Computed values

Sc2HfZrN4 (P2/m); DFT (r2SCAN); G-modulus 179 GPa; modulus of elasticity in tension 430 GPa; Poisson's ratio (μ) 0.20; theoretical density 7.45 g cm⁻³; bulk modulus B 240 GPa; universal anisotropic index 0.01
tetragonal CuAg$_{3}$Zn$_{4}$ (P4/mmm); DFT (r2SCAN); width of the hyperbolic region 0.00 eV; average imaginary part of the interband relative permittivity (800–2500 nm) 11
trigonal KTmGeCl$_{6}$ (P312); r2SCAN+rVV10; energy offset between the first and second valence bands 1.22 eV
trigonal Li$_{2}$NiO$_{2}$ (P$\bar{3}$m1); r2SCAN+U; band gap pressure coefficient 11.4 meV/GPa; theoretical dE_g/d ln V -1.45 eV; theoretical dE_g^dir/d ln V -1.32 eV; logarithmic volume derivative of the magnetic moment 0.01; bulk modulus B 127 GPa
monoclinic Sn$_{8}$O$_{5}$(PO$_{4}$)$_{2}$ (C2/m); DFT (r2SCAN); elastic constant C$_{11}$ 63.4 GPa; elastic constant C$_{12}$ 27.5 GPa; elastic constant C$_{13}$ 11.2 GPa; elastic constant C$_{22}$ 65.1 GPa; elastic constant C$_{23}$ 17.8 GPa; elastic constant C$_{33}$ 39.6 GPa
monoclinic BaRhGe (P2$_{1}$/c); DFT (r2SCAN); electric field gradient V$_{zz}$ at Ba -5.38 ×10²¹ V/m²; Ba quadrupolar asymmetry parameter η$_{Q}$ 0.20; size of the Ba NMR quadrupolar coupling C$_{Q}$ 30.7 MHz; highest-frequency Ba NQR line 15.5 MHz; electric field gradient V$_{zz}$ at Rh 8.88 ×10²¹ V/m²; Rh quadrupolar asymmetry parameter η$_{Q}$ 0.35
BaBiAlS4 (P21/m); r2SCAN+rVV10 (remark: elastically unstable); elastic constant C$_{11}$ 53.6 GPa; elastic constant C$_{12}$ 8.4 GPa; elastic constant C$_{13}$ 22.2 GPa; elastic constant C$_{22}$ 66.7 GPa; elastic constant C$_{23}$ 13.4 GPa; elastic constant C$_{33}$ 83.2 GPa
triclinic C$_{16}$H$_{14}$CuIN$_{2}$S$_{3}$ (P$\bar{1}$); r2SCAN+rVV10; elastic constant C$_{24}$ -1.1 GPa; elastic constant C$_{25}$ 0.7 GPa; elastic constant C$_{26}$ -5.5 GPa; elastic constant C$_{34}$ -0.7 GPa; elastic constant C$_{35}$ 0.2 GPa; elastic constant C$_{36}$ -1.4 GPa
monoclinic Rb$_{3}$CoRh$_{2}$Se$_{6}$ (C2/m); DFT (r2SCAN); d$_{NN}$(Co–Se) 2.46 Å; d$_{NN}$(Rh–Se) 2.53 Å; d$_{NN}$(Rb–Se) 3.34 Å
cubic NaCe$_{3}$Se$_{4}$ (Pm$\bar{3}$m); r2SCAN+rVV10; d$_{NN}$(Ce–Se) 3.00 Å; d$_{NN}$(Na–Se) 3.00 Å
hexagonal WMo$_{3}$Te$_{2}$S$_{6}$ (P$\bar{6}$m2); r2SCAN+rVV10; onset of interband transitions 0.86 eV; solar energy absorption of an opaque layer 61 %; daylight transmittance of a 10 nm film 34 %; width of the hyperbolic region 0.00 eV; average imaginary part of the interband relative permittivity (800–2500 nm) 2.3
trigonal HgVSbCl$_{6}$ (P312); r2SCAN+U+rVV10; magnetic moment 0.22 μB/atom